DFT results

The (110) face of orthorhombic CsPSSe$_2$ [No. 71] (t$_{film}$ = 5.7 Å) was studied in LDA, where its electron affinity equals 3.35 eV.

Within HSE06, the (11$\bar{2}$0) face of trigonal Sr$_2$CN$_2$F$_2$ [No. 164] (t$_{film}$ = 10.0 Å) is found to have an electron affinity of 0.92 eV.

Within HSE06, the (11-20) surface of RbLiPbCl6 [P312] (13.2 Å film) is found to have an electron affinity of 5.94 eV.

A slab model of the (110) surface of CdSnSb$_2$ (ca. 14 Å thick) was studied in HSE06, where its electron affinity equals 4.25 eV.

An atomically thin sheet of orthorhombic ScSCl [No. 59] (1-layer) was studied in rev-vdW-DF2, where its electron affinity equals 4.83 eV.

The (010) face of orthorhombic K$_2$CuNbSe$_4$ [No. 70] (t$_{film}$ = 16.7 Å) was studied in r2SCAN+rVV10, where its electron affinity equals 3.57 eV.

A sheet of InBiS [C2/m] (1 layer) was studied in optB88-vdW, where its electron affinity equals 3.73 eV.

Within LDA, the (010) surface of MgZn3SeTe3 [Cm] (8.5 Å film) is found to have an electron affinity of 3.83 eV.

The (010) face of orthorhombic BaAg$_2$Te$_2$ [No. 62] (t$_{film}$ = 6.9 Å) was studied in HSE06, where its electron affinity equals 2.89 eV.

The (010) face of wolframite InNbO$_4$ (t$_{film}$ = 17.4 Å) was studied in PBEsol, where its electron affinity equals 3.80 eV.

The (11-20) surface of Cd4ZnS4Se [R3m] (8.2 Å film) was studied in r2SCAN+D4, where its electron affinity equals 4.08 eV.

The (101) face of tetragonal Rb$_2$VCl$_4$Br$_2$ [No. 139] (t$_{film}$ = 11.5 Å) was studied in r2SCAN+D3(BJ)-ATM, where its electron affinity equals 5.53 eV.

Within r2SCAN, the (001) face of monoclinic Ba$_2$CuP$_2$O$_8$ [No. 12] (t$_{film}$ = 19.8 Å) (remark: not the ground state) is found to have an electron affinity of 4.12 eV.

Within LDA+SOC, a sheet of SbSe2 [C2/m] (1 layer) is found to have an electron affinity of 4.32 eV.

A (010) film of KCNS (about 13 Å thick) was studied in HSE06@PBE, where its electron affinity equals 1.35 eV.

Within HLE16, the (100) surface of CuNb2O6 [P-1] (14.6 Å film) (remark: not the ground state) is found to have an electron affinity of 7.94 eV.

The (100) face of monoclinic Eu$_2$CN$_2$Cl$_2$ [No. 12] (t$_{film}$ = 9.4 Å) was studied in PBEsol, where its electron affinity equals 1.53 eV.

A neutral Sn-site vacancy (site 1 of 4) in a sheet of MgSn$_4$ZnO$_6$ (supercell of 36 atoms) was studied in HSE03 (remark: doubtful), where its electron affinity equals 4.11 eV.

Within PBEsol+U, the (010) Li2UBr6 surface [C2/m, no. 12] (11.7 Å thick layer) is found to have an electron affinity of 4.01 eV.

Within N12-SX, the (100) face of orthorhombic HgZn$_2$S$_3$ [No. 44] (t$_{film}$ = 5.8 Å) is found to have an electron affinity of 3.50 eV.

Within LDA, an atomically thin sheet of monoclinic HfSSe [No. 11] (1-layer) is found to have an electron affinity of 5.34 eV.

Within PBEsol, the (110) face of orthorhombic RbKAu$_2$ [No. 38] (t$_{film}$ = 10.0 Å) is found to have an electron affinity of 2.71 eV.

Within HSEsol, the (010) surface of La2MnNiO6 [P21/c] (8.1 Å film) is found to have an electron affinity of 4.28 eV.

The (11$\bar{2}$0) face of hexagonal Ba$_2$Ag$_2$AsSb [No. 187] (t$_{film}$ = 4.7 Å) was studied in PBEsol, where its electron affinity equals 2.79 eV.

Within r2SCAN+D3(BJ), a sheet of ScOI [C2/m] (1 layer) is found to have an electron affinity of 3.68 eV.

Within HSE03, the (010) face of monoclinic Tl$_2$ZrSe$_3$ [No. 11] (t$_{film}$ = 4.0 Å) is found to have an electron affinity of 3.46 eV.

The (001) face of cubic PdSnS [No. 198] (t$_{film}$ = 12.2 Å) was studied in HSE06, where its electron affinity equals 4.70 eV.

An atomically thin sheet of In$_8$Te$_2$Se$_3$S$_3$ was studied in HISS (remark: doubtful), where its electron affinity equals 3.99 eV.

Within BLYP, the (010) face of orthorhombic BiInSe$_3$ [No. 62] (t$_{film}$ = 6.1 Å) is found to have an electron affinity of 3.56 eV.

The (100) facet of ordered Cs0.5Rb0.5SbS2 [C2] (19.7 Å thick layer) was studied in r2SCAN, where its electron affinity equals 2.58 eV.

The (110) face of tetragonal BeSiSb$_2$ [No. 122] (t$_{film}$ = 8.2 Å) was studied in r2SCAN, where its electron affinity equals 4.73 eV.

The (010) surface of YScTe3 [P21/m] (6.3 Å film) was studied in HSE06, where its electron affinity equals 3.99 eV.